First-principles data

Cd8S6SeTe (space group R3m) by DFT (LDA) (remark: doubtful: it includes the strain energy of another functional's geometry) -> formation energy from the elements -0.58 eV per atom